* LiNbO3-type MgTiO3 [R3c], Ir substituting for Ti, 25% Ir: GW (G₀W₀@r2SCAN) (remark: doubtful) calculated widest gap near the Fermi level 1.877 eV [lab value: undoped MgTiO3 (geikielite, R-3): band gap = 3.7 eV]
* ordered CuGa₂PSe₀.₅S₁.₅ [C2]: r2SCAN+D3(BJ)-ATM formation energy -0.64 eV per atom
* ordered TiNbSi₁.₂₅Ge₀.₇₅ [Pm], substitutional Pb on the Si site (site 3 of 5), 1 in 10: r2SCAN+SOC (remark: doubtful: it includes the strain energy of another functional's geometry) substitution energy 2.18 eV
* RhPtNiAl3 [P4mm], (110) surface, 4.1 Å film: DFT-PBEsol work function 4.99 eV
* MgO (101̄0) surface [P6₃mc], 11.3 Å film: BEEF-vdW electron affinity 3.43 eV [lab value: MgO (Fm-3m): electron affinity = 0.85 eV]
* ordered Sr₀.₇₅Ca₀.₂₅Al₂ [Cm], substitutional Eu on the Sr site (next to 12 Al, 1 Ca and 3 Sr), 1 in 9: MVS density of states within about 0.4 eV of the Fermi level 0.556 states/eV per atom, spin polarisation near the Fermi level 23.96 %, net spin moment of the cell 7.095 μB, largest spin moment on one atom 6.555 μB
* ScRu₂P₂ [I4/mmm], neutral vacant Sc site, 25-atom cell: DFT-r2SCAN density of states within about 0.4 eV of the Fermi level 0.377 states/eV per atom
* Hf₂N (101̄0) surface [P3̄m1], 13.9 Å film: DFT-r2SCAN density of states within about 0.2 eV of the Fermi level 0.833 states/eV per atom
* Na₂PdH₆ (111) surface [Fm3̄m], 16.7 Å film: WC ionization potential 5.69 eV
* MgZr₂Ti (110) surface [P4/mmm], 6.4 Å film: DFT-PBEsol density of states within about 0.2 eV of the Fermi level 1.461 states/eV per atom
* NaNiAsO4 [R-3]: DFT (LDA) largest spin moment on one atom 1.537 μB
* RuCo2Ni [P-6m2]: DFT-PBEsol net magnetic moment 0.80 μB per atom
* PdAu₂ (112̄0) surface [R3̄m], 8.5 Å film: DFT (LDA) (remark: doubtful: it includes the strain energy of another functional's geometry) surface energy 1.93 J/m²
* ScPtPd₂ [P4/mmm], neutral vacant Sc site, 32-atom cell: r2SCAN+SOC density of states within about 0.4 eV of the Fermi level 0.792 states/eV per atom
* Nb6Mo5Ru [Immm]: DFT-r2SCAN lattice constant a 4.540 Å, lattice constant b 6.414 Å, lattice constant c 13.62 Å, density 9.533 g/cm³, mean distance to the nearest neighbour 2.772 Å, shortest distance between two atoms 2.765 Å
* GeSi₂ [P3̄m1], substitutional P on the Ge site (next to 4 Ge), 1 in 16: DFT-PBEsol (remark: doubtful) substitution energy 0.24 eV
* Cu₂Al₃ [P3̄m1], substitutional Nb on the Al site (11-fold site), 1 in 18: PBEsol+DMFT largest lasting moment of a d shell in the paramagnet 0.351 μB, largest instantaneous moment of a d shell 1.847 μB
* TiTaFeCo [F4̄3m]: EAM (force field) longitudinal speed of sound in a polycrystal 4.636 km/s, transverse speed of sound in a polycrystal 2.074 km/s, elastic Debye temperature 289.7 K
* Ba₂V₃O₉ [P2₁], substitutional P on the vanadium site (site 1 of 3), 1 in 6: DFT-r2SCAN lattice constant a 8.165 Å, lattice constant b 5.918 Å, lattice constant c 9.370 Å, mean distance from the doped site to its 4 nearest neighbours 1.551 Å, change in volume per atom -2.042 %
* Ca₄LuB₃O₁₀ [Cm], substitutional Al on the B site (site 2 of 2), 1 in 6: DSH calculated widest gap near the Fermi level 7.741 eV, calculated gap between filled and empty levels 7.741 eV
* NbO₂I [Pnma], two-dimensional structure, 2 layers: HSE06+D3(BJ) calculated band gap 1.74 eV
* BaBr₂F₈ [I4̄], neutral vacant Ba site (8-fold site), 44-atom cell: rMS-RPBEl net spin moment of the cell 2 μB, largest spin moment on one atom 0.122 μB
* Au₅Ag₄ [I4/mmm], substitutional Ga on the Au site (next to 4 Ag and 8 Au), 1 in 15: DFT-HSE06 (remark: doubtful) density of states within about 0.4 eV of the Fermi level 0.270 states/eV per atom
* LaRu2GeN [Cmcm], neutral Ge vacancy, 30-atom cell, from the pure elements: PET-OMAD-S (machine-learned potential) formation energy 3.49 eV